Computed values

When the gas-phase reaction Sn(dmap)2 + H2O → Sn(OH)(dmap) + Hdmap (dmap: 1-dimethylamino-2-propoxo) is calculated with transition-state theory on ωB97M(2)//PBE0-D3(BJ) (remark: not checked against measurements; the saddle lies below the separated products; the barrier from the reactants' complex may be much higher), the log10 of the rate per molecule in s⁻¹ under 100 Pa of the co-reactant (200 °C) is -2.3, the log10 of the rate per molecule in s⁻¹ under 100 Pa of the co-reactant (300 °C) is -1.5 and the log10 of the rate per molecule in s⁻¹ under 100 Pa of the co-reactant (400 °C) is -0.9.
When gold atom replacing molybdenum in a free-standing 2H-MoSe2 monolayer is calculated with HSE06 (remark: not checked against measurements), the formation energy when neutral (from fcc Au and bcc Mo) is 5.99 eV.
We ran r2SCAN with semicore states on the 30 In atoms in amorphous InGaZnO_x (In/Ga/Zn molar ratio 5/1/6) (no defects, quench #3) (remark: such values missed their lab check, which had only other elements; a learned potential made the glass) and found that its mean size of the quadrupole coupling C_Q of ¹¹⁵In (over all) is 240 MHz, its mean size of the quadrupole coupling C_Q of ¹¹⁵In (over the 3 bonded to 4 O) is 409 MHz, its mean size of the quadrupole coupling C_Q of ¹¹⁵In (over the 13 bonded to 5 O) is 231 MHz and its mean size of the quadrupole coupling C_Q of ¹¹⁵In (over the 14 bonded to 6 O) is 212 MHz.
When B solute at the Σ19(116)[1-10] symmetric tilt GB in bcc Mo (interstitial solute, 1.63×10¹⁴ atoms/cm²) is calculated with r2SCAN, the shortest B-Mo distance is 2.28 Å, the Bader charge of the B solute is -1.09 e and the expansion normal to the boundary, relative to the clean one is 0.04 Å.
When the Rh/TiN/Rh via interface, fcc Rh(111) on both sides, with 3 atomic planes of N-terminated rock-salt TiN(111) (stacking sequence from the bottom, 9:7:9 surface-cell match, coherency strain at most 1.2%, relative azimuthal rotation of close-packed rows between neighbours 19° then 19°, untwinned leads of identical orientation) is calculated with r2SCAN (remark: an idealized interface), the interlayer spacing (between the TiN and the upper Rh) is 1.71 Å, the shortest N-Rh distance (between the TiN and the upper Rh) is 1.99 Å and the shortest Ti-Rh distance (between the TiN and the upper Rh) is 2.98 Å.
We ran r2SCAN on diffusion of interstitial Cl in wurtzite GaN [P6_3mc, no. 186] (path: the lowest for long-range travel, charge +1) (remark: a rival form or path lies close; not checked against measurements) and found that its migration volume (positive if pressure raises the barrier) is 1.7 Å³, its slope of the migration barrier with tensile biaxial strain in the (001) plane is -215 meV/%, its slope of the migration barrier with tensile strain under uniaxial stress along [100] (minimum over orientations) is -118 meV/% and its slope of the migration barrier with tensile strain under uniaxial stress along [100] (maximum over orientations) is 18 meV/%.
We ran transition-state theory on optB88-vdW//r2SCAN+rVV10 on the reaction MoO2Cl2 → MoO2Cl2* (between the inhibitors) at a full inhibitor layer of bis(dimethylamino)dimethylsilane (bound by SiMe2(NMe2)2 → SiC6H17N2* + ½ H2; 1.9 per nm²) on Ru(0001) (clean surface) (lateral cell area 1.57 nm², under 10 Pa of gas) (remark: not checked against measurements; from a constrained structure, not a true saddle; the inhibitors move aside, over an unknown barrier; the top may be a constrained point on the way into the layer; with estimated vibrations) and found that its log10 of the reverse rate constant in s⁻¹ (400 °C) is 0.8 and its log10 of the reaction probability per collision (400 °C) is -0.5.
We ran r2SCAN on a Ga atom (bonded to 4 O; 3.57 Å from the defect) at an O vacancy holding one H (charge -1; as H on metal; the missing O was bonded to 2 In and 1 Zn; nearest metals In at 1.9 Å, Zn at 2.2 Å, In at 2.2 Å, Ga at 3.3 Å and Ga at 3.6 Å) in amorphous InGaZnO4 (a-InGaZnO4) (remark: such values missed their lab check; a learned potential made the glass; it may ionize in a larger cell; metals trap two of the electrons, and in HSE06 such forms are almost never as stable as charge +1; includes a lasting rearrangement of the glass) and found that its quadrupole coupling C_Q of ⁷¹Ga is 19.3 MHz and its field-gradient asymmetry η is 0.56.
When the point defect H_{i} in VC [Fm-3m, no. 225] (most favorable position, H 1-fold coordinated by C) is calculated with r2SCAN (remark: run without spin, though r2SCAN would give the crystal moments), the Bader charge of H is -0.11 e and the Bader volume of H is 2.3 Å³.
We ran r2SCAN on B at the Ir(111)/α-quartz SiO2(0001) coincidence interface with O-terminated SiO2 (areal solute density 1/0.83 nm⁻², commensurate 13:4 surface cells, θ = 13.9°, ε(SiO2) = -0.4%, -0.4%) (remark: this method missed its lab check; an idealized interface, with no sites tried inside the SiO2; the partner has distorted; a lower, rearranged form isn't counted; the fracture surfaces are metastable; the bare oxygen-rich face may have a lower form) and found that its Rice-Wang change in the work of separation per solute atom (negative if embrittling) (solute on the Ir fracture surface) is 1.97 eV and its change in the work of separation per area (solute on the Ir fracture surface) is 0.38 J/m².
We ran PBEsol on HSE06 geometries on the point defect Ti_{Si} in β-Si3N4 (charge -2, spin 1, about Cs symmetry, nucleus: Si with 4 N at 1.64 to 1.77 Å, 2.97 Å from the atom with the most spin, mean of 2 alike) (remark: the isotropic part lacks core polarization) and found that its isotropic ²⁹Si hyperfine coupling a is -10.1 MHz and its axial ²⁹Si hyperfine coupling b (A∥ = a + 2b) is -1.19 MHz.
We ran r2SCAN ΔSCF on an In atom (neighbours O at 2.09, 2.13, 2.16, 2.17 and 2.35 Å; H at 1.90 Å; nearest metal In at 3.05 Å; 1.9 Å from the defect) at interstitial H (charge -1; as H on metal; nearest metals In at 1.9 Å, In at 2.0 Å, In at 3.2 Å, In at 3.4 Å and In at 3.5 Å) in amorphous In-Ga oxide (In:Ga = 3:1) (remark: not checked against measurements; a learned potential made the glass; usually not the lowest form at this charge; without the cell's charged background, about 0.2 eV higher per unit of positive charge) and found that its core-level In 3d binding-energy shift (relative to its element's mean in the defect-free film) is -0.34 eV.
We ran ωB97X-D3(BJ) on gaseous Hf(NMe2)2(OMe) (name: bis(dimethylamido)(methoxo)hafnium) and found that its Hirshfeld charge on the Hf atom is 0.56 e, its Hirshfeld charge on each dimethylamido ligand is -0.17 e, its Hirshfeld charge on the methoxo ligand is -0.23 e, its Hirshfeld spin population on the Hf atom is 0.93, its Hirshfeld spin population on each dimethylamido ligand is 0.03 and its Hirshfeld spin population on the methoxo ligand is 0.02.
We ran PBEsol on the band of the antisymmetric Si-Cl stretch of Cl bonded to Si (2 modes per cell) at the reacting site after the step O-H* + Si(nPr)Cl3 → O-SiCl3* + C3H8 on (101)-oriented alpha-cristobalite SiO2 with 4.9 Q3 Si-OH surface sites per nm² (in-plane cell area of 1.6 nm²) (remark: not checked against measurements; the product may have lower forms) and found that its infrared intensity (per cell, field normal to the surface) is 2.2 km/mol.
When F trapped at a vacancy of Al in Ru2Al3 [I4/mmm] (the lowest of the inequivalent Al sites, F next to 4 Al and 1 Ru) is calculated with r2SCAN (remark: not checked against measurements), the binding energy of interstitial F to the vacancy (positive if they attract, without zero-point energy) is 1.74 eV and the binding energy of interstitial F to the vacancy (positive if they attract, with zero-point energy) is 1.75 eV.
When the point defect Nb_{Si} in diamond cubic Si [Fd-3m, no. 227] (net charge +1, off-centre Nb in the optimised geometry) is calculated with PBEsol (remark: from a small supercell, whose images affect the defect strongly), the on-site force constant of Nb (softest direction) is 7.3 eV/Å², the on-site force constant of Nb (intermediate direction) is 16.5 eV/Å² and the on-site force constant of Nb (stiffest direction) is 16.5 eV/Å².
When the reaction Ru(EtCp)2 → C14H17Ru* + H* (by C-H scission; Ru(EtCp)2 = bis(ethylcyclopentadienyl)ruthenium) at a full inhibitor layer of bis(dimethylamino)dimethylsilane (bound by SiMe2(NMe2)2 → SiC4H12N* + C2H6N*; 1.3 per nm²) on W(110) (clean surface) (lateral cell area 1.48 nm², under 10 Pa of gas) is calculated with transition-state theory on optB88-vdW//r2SCAN+rVV10 (remark: not checked against measurements; an unconfirmed saddle; assumes that the H is carried off; the inhibitors move aside, over an unknown barrier; with estimated vibrations), the log10 of the net rate per site in s⁻¹, ignoring competing reactions (150 °C) is -6.8, the log10 of the net rate per site in s⁻¹, ignoring competing reactions (250 °C) is -5.9 and the log10 of the net rate per site in s⁻¹, ignoring competing reactions (350 °C) is -5.2.
When an F atom (bonded to I, and to Cu of the surface; F-I 2.01 Å, F-surface Cu 2.27 Å; one of 2 alike) of intact adsorbed IF5 on bare Cu(111) slab (adsorbate coverage of 1.14 per nm²) is calculated with RPBE ΔSCF on r2SCAN+rVV10 geometries (remark: its lab check passed, but had no case like this; partly dissociated, with a bond stretched by over 18%), the core-level F 1s binding energy (from the Fermi level, calibrated to one measured line) is 683.63 eV.
We ran r2SCAN ΔSCF on HSE06 geometries on a Ge atom (bonded to 1 O at 1.83 Å and 3 Ge at 2.46 to 2.64 Å; 2.6 Å from the defect's centre; 0.5 Å into the Ge from the interface) at a Ge dangling bond (backed by two O and one Ge) (charge -1; 1.5 Å into the amorphous GeO2 from the interface) in a stack of GeO2 film on the Ge(001) substrate in model 2 (remark: atoms' shifts narrowly missed their lab check; one small model of the interface) and found that its core-level Ge 2p binding-energy shift (relative to the mean line inside the Ge without the defect) is -0.42 eV.
When ion-pair production in the gas phase (e + Cr(CO)6 → CO⁺ + Cr(CO)5⁻ + e) is calculated with r2SCAN-D4//ωB97X-D3(BJ) (remark: not checked against measurements), the thermochemical threshold energy at 0 K is 13.35 eV.
We ran ωB97X-D3(BJ) on gaseous Sc(SH)3⁺ (doublet, cation of: tris(sulfanyl)scandium) and found that its zero-point energy is 0.744 eV, its lowest harmonic wavenumber is 81 cm-1 and its highest harmonic wavenumber is 2722 cm-1.
We ran HSE06 (partly with r2SCAN force constants) + T-matrix and Boltzmann transport on the point defect Li_{Si} in 4H-SiC [P6_3mc, no. 186] (4H structure, k site of the Si sublattice, charge state 0, 2S = 3, n_def = 1e20 cm⁻³, T = 300 K, BTE-RTA) (remark: the same calculation in r2SCAN missed its lab check; leaves out scattering by the defect's spin or reorientation; the change in the bonds probably reaches beyond the atoms calculated; from a small supercell, whose images affect the defect strongly) and found that its phonon frequency (below which 50% of the heat is carried) is 2.6 THz and its phonon mean free path (below which 50% of the heat is carried) is 1500 nm.
When a vacuum-separated HfO2 (101) slab containing 8 cation planes and constructed from the non-centrosymmetric orthorhombic structure (space group Pca2_1) (polar c axis, 1×2 supercell, 1 F⁻ adsorbed on the positive surface and as many O replaced by F on the negative surface per 73 Å² cell) is calculated with one-shot HSE06 on r2SCAN+rVV10 orbitals and geometries (remark: not checked against measurements; includes the effect of the field from its faces' net charge), the excess energy per surface area (mean of both faces, relative to the crystal and free HF and H2O at 0 K) is 1.411 J/m², the energy relative to the bulk monoclinic (P21/c) phase and free HF and H2O at 0 K is 472.6 meV per cation and the energy change from the bare film (per pair of charges put on the faces, taking up HF and giving off H2O, negative if favorable) is -4.724 eV.
When wurtzite Al0.67Sc0.33N co-doped with Be on 4.17% of cation sites and O on 4.17% of anion sites (relaxed lattice parameters and positions (zero stress), one Al30Sc16Be2N46O2 SQS, no configurational averaging) is calculated with HSE06, the static permittivity perpendicular to c (at fixed strain) is 9.16 and the static permittivity along c (at fixed strain) is 13.03.